Calculated properties

YZrFe2CGe2 (space group Cm) by PET-OMat-S (machine-learned potential) -> shear modulus (Hill average) 72.74 GPa, Young's modulus (Hill average) 185.0 GPa, Poisson's ratio (Hill average) 0.272, longitudinal speed of sound in a polycrystal 5.760 km/s, transverse speed of sound in a polycrystal 3.225 km/s, elastic Debye temperature 431.1 K
MnFe4Al3 (space group No. 123) by PET-OMat-S (machine-learned potential) -> shear modulus (Hill average) 96.39 GPa, Young's modulus (Hill average) 244.1 GPa, elastic constant C11 247.8 GPa, elastic constant C12 146.0 GPa, elastic constant C13 134.7 GPa, elastic constant C33 241.2 GPa
Li3TaO4 (space group I-43m) by GGA-PBEsol -> shear modulus (Hill average) 64.68 GPa, Young's modulus (Hill average) 160.3 GPa, elastic constant C11 158.3 GPa, elastic constant C12 74.51 GPa, elastic constant C44 86.51 GPa
Au2CuGe4 (space group No. 166) by PET-OMat-S (machine-learned potential) -> shear modulus (Hill average) 16.37 GPa, Young's modulus (Hill average) 46.27 GPa, elastic constant C11 110.2 GPa, elastic constant C12 81.39 GPa, elastic constant C13 69.10 GPa, elastic constant C33 144.5 GPa
CsKPdSi2 (space group No. 156), on the lattice of CsRbPdSi2 by GGA-PBEsol -> shear modulus (Hill average) 7.98 GPa, Young's modulus (Hill average) 20.80 GPa, elastic constant C11 16.29 GPa, elastic constant C12 6.94 GPa, elastic constant C13 2.42 GPa
C12H10Br2CdN2O4 (space group P-1) by MACE-MPA-0+D3(BJ) (machine-learned potential) (remark: doubtful: it relaxed to a cell whose proportions differ from the given one's by over 8%) -> shear modulus (Hill average) 6.69 GPa, Young's modulus (Hill average) 18.03 GPa, Poisson's ratio (Hill average) 0.347
TaCu2Al (space group No. 194) by PET-OMat-S (machine-learned potential) -> shear modulus (Hill average) 66.47 GPa, Young's modulus (Hill average) 175.1 GPa, elastic constant C11 242.1 GPa, elastic constant C12 136.2 GPa, elastic constant C13 99.63 GPa, elastic constant C33 281.5 GPa
K2NaTa3O9 (space group No. 164) by MACE-MPA-0 (machine-learned potential) -> shear modulus (Hill average) 109.1 GPa, Young's modulus (Hill average) 271.9 GPa, elastic constant C11 318.0 GPa, elastic constant C12 98.39 GPa, elastic constant C13 120.7 GPa, elastic constant C33 294.6 GPa
CaSnS3 (space group No. 221), at 12 GPa by SevenNet-0 (machine-learned potential) -> shear modulus (Hill average) 31.01 GPa, Young's modulus (Hill average) 85.08 GPa, elastic constant C11 217.9 GPa, elastic constant C12 57.07 GPa, elastic constant C44 14.28 GPa, Poisson's ratio (Hill average) 0.372
Ir3Ni2Cu (space group P4mm) by PET-OMat-S (machine-learned potential) -> shear modulus (Hill average) 109.6 GPa, Young's modulus (Hill average) 284.0 GPa, elastic constant C11 410.6 GPa, elastic constant C12 153.7 GPa, elastic constant C13 185.6 GPa, elastic constant C33 255.2 GPa
Ni6CuAgIn4 (space group No. 139) by PET-OMat-S (machine-learned potential) -> shear modulus (Hill average) 23.19 GPa, Young's modulus (Hill average) 65.55 GPa, elastic constant C11 204.8 GPa, elastic constant C12 57.49 GPa, elastic constant C13 109.2 GPa, elastic constant C33 174.6 GPa
Ta2WMoCo8 (space group P3m1) by EAM (force field) -> shear modulus (Hill average) 65.43 GPa, Young's modulus (Hill average) 176.3 GPa, elastic constant C11 295.2 GPa, elastic constant C12 146.5 GPa, elastic constant C13 137.5 GPa, elastic constant C33 299.1 GPa